We ran r2SCAN on aluminum(III) oxide (Cm) and found that its formation energy is -3.27 eV per atom. Measurements on Al2O3 (corundum, R-3c) find a formation enthalpy of -1675.7 kJ/mol (single crystal, 298.15 K, combustion calorimetry).
When SrPtO3 (Cmcm) is calculated with HSE06, the formation energy is -1.54 eV per atom.
We ran HSE06 on Be2 Ge1 N4 Si1 (Pmc21) and found that its formation energy is -0.99 eV per atom.
When KZr2Ni2Bi3 (P3m1) is calculated with r2SCAN, the formation energy is -0.53 eV per atom.
We ran r2SCAN on Be3 Ni2 Si1 (P-3m1) and found that its formation energy is -0.34 eV per atom.
We ran r2SCAN on Cd1 Pb2 S3 (P-3m1) and found that its formation energy is -0.67 eV per atom.
When RaSc2O4 (C2/c) is calculated with r2SCAN, the formation energy is -3.54 eV per atom.
When LiGaSn2N4 (I-42m) is calculated with HSE06, the formation energy is -0.14 eV per atom.
We ran r2SCAN on Ba4 Ga12 P6 Sn4 Zn1 (I-43m) and found that its formation energy is -0.50 eV per atom.
We ran r2SCAN on FeIr5 (Cmmm) and found that its formation energy is -0.06 eV per atom.
When Al1 Ga3 La4 O12 (P-1) is calculated with HSE06, the formation energy is -2.95 eV per atom.
When VWO4 (Cmmm) is calculated with r2SCAN+U, the formation energy is -2.33 eV per atom.
When As1 Au1 Ba1 Sr1 (F-43m) is calculated with r2SCAN+rVV10, the formation energy is -1.10 eV per atom.
We ran PBEsol on H8 Sn2 Ti5 (P4/mmm) and found that its formation energy is -0.52 eV per atom.
We ran r2SCAN+rVV10 on As4 Ge2 Mg1 Zn1 (Pc) and found that its formation energy is -0.26 eV per atom.
When Hg13Cd2As8Cl12 (P21/c) is calculated with r2SCAN+rVV10, the formation energy is -0.63 eV per atom.
We ran PBEsol on Al1 Re6 Ti3 (Amm2) and found that its formation energy is -0.35 eV per atom.
When C6 Na3 S1 (P21/m) is calculated with PBEsol, the formation energy is -0.29 eV per atom.
We ran r2SCAN+U on O5 Sr2 Ti2 (P4/mmm) and found that its formation energy is -3.20 eV per atom.
We ran r2SCAN on Mn2 Sc1 (Cmcm) and found that its formation energy is -0.13 eV per atom.
When Ga1 O6 Rh3 (Pc) is calculated with r2SCAN, the formation energy is -1.17 eV per atom.
When B2 O7 Si1 Sr2 (P-421m) is calculated with r2SCAN, the formation energy is -3.01 eV per atom.
We ran HSEsol on As2 Mg4 Te1 (Fd-3m) and found that its formation energy is -0.80 eV per atom.
When Al2 Ga1 Ge1 N1 O5 (Cm) is calculated with HSE06, the formation energy is -2.14 eV per atom.
When Ag2 Si1 Te4 Zn1 (Pc) is calculated with r2SCAN, the formation energy is -0.23 eV per atom.
We ran r2SCAN on Cr1 Si3 Ta4 (I4/mcm) (ISPIN = 1) and found that its formation energy is -0.55 eV per atom.
When 3R-niobium(IV) sulfide (R3m) is calculated with rev-vdW-DF2, the formation energy is -1.13 eV per atom. In experiments on NbS2 (phase not stated), the formation enthalpy is -356 kJ/mol (298.15 K).
When boron nitride (Pm) is calculated with HSE06, the formation energy is -1.30 eV per atom. When BN (hexagonal, P63/mmc) is measured, the formation enthalpy is -254.4 kJ/mol (298 K).
We ran r2SCAN on S1 Se2 (P2/c) and found that its formation energy is 0.05 eV per atom.
We ran HSE06+D3 on Cl2 I1 Sb1 (P21/c) and found that its formation energy is -0.75 eV per atom.
When Nb1 Te6 Ti2 (P-31m) is calculated with r2SCAN+D4, the formation energy is -0.72 eV per atom.
We ran rev-vdW-DF2 on BaCa2Bi3 (P63/mcm) and found that its formation energy is -0.82 eV per atom.